First-principles data

Compound  Symmetry  Functional  γ (r2SCAN) [mJ/(mol K²)]
KLaP$_{4}$Ru$_{4}$  P4/mmm  r2SCAN with the coupling to phonons  9.32
AlSiZr  Cmcm  r2SCAN with the coupling to phonons  4.42
CaN$_{2}$Ta  R$\bar{3}$m  r2SCAN with the coupling to phonons  6.42
Zr5NiSb3  P63/mcm  r2SCAN with the coupling to phonons  25.37
Ba$_{2}$SiSn$_{3}$Sr$_{2}$  Imm2  r2SCAN with the coupling to phonons  6.18
Mg3GeN  Pm-3m  r2SCAN with the coupling to phonons  12.67
SiTeTi  P4/nmm  r2SCAN with the coupling to phonons  2.52
LaTh2  I4/mmm  r2SCAN with the coupling to phonons  28.05
MoScTc$_{3}$Zr  R3m  r2SCAN with the coupling to phonons  23.08
LiN$_{3}$NbTi  Imm2  r2SCAN with the coupling to phonons  5.66
CuGeMg  P4/nmm  r2SCAN with the coupling to phonons  2.58
CePt$_{4}$RhSi  P4/mmm  r2SCAN with the coupling to phonons  4.73
OsRe$_{2}$Si$_{2}$  I4/mmm  r2SCAN with the coupling to phonons  4.89
PbPt$_{4}$Sb$_{3}$  Imm2  r2SCAN with the coupling to phonons  11.91
CuH$_{3}$Li  Pm$\bar{3}$m  r2SCAN with the coupling to phonons  2.06
CdCuRa$_{2}$  R3m  r2SCAN with the coupling to phonons  8.82
H$_{2}$LiPd$_{2}$  I4/mmm  r2SCAN with the coupling to phonons  3.17
LiSn2As2  R-3m  r2SCAN with the coupling to phonons  6.66
HLiPd  P4/mmm  r2SCAN with the coupling to phonons  1.38
Ba2Pd  R-3m  r2SCAN with the coupling to phonons  3.59
half-Heusler AuMgSn  -  r2SCAN with the coupling to phonons  3.07
C$_{3}$PtSr  P6/mmm  r2SCAN with the coupling to phonons  2.93
H$_{8}$Rh$_{2}$Ru  P4/mmm  r2SCAN with the coupling to phonons  2.21
Au$_{7}$Cs$_{4}$Sn$_{2}$  R$\bar{3}$m  r2SCAN with the coupling to phonons  10.49
Au$_{8}$Li$_{5}$Sn$_{3}$  Pm$\bar{3}$m  r2SCAN with the coupling to phonons  15.90
Ti2CN  R-3m  r2SCAN with the coupling to phonons  4.51
RbNb4O5F  P4/mmm  r2SCAN with the coupling to phonons  5.65
SSc$_{4}$Se$_{3}$  R$\bar{3}$m  r2SCAN with the coupling to phonons  16.08
HIn$_{2}$Ti$_{6}$  P$\bar{3}$m1  r2SCAN with the coupling to phonons  21.59
Y$_{2}$C$_{2}$HCl  Cm  r2SCAN with the coupling to phonons  7.31
PtZnGe  P42/mmc  r2SCAN with the coupling to phonons  5.28
BaCd$_{2}$  Imma  r2SCAN with the coupling to phonons  6.11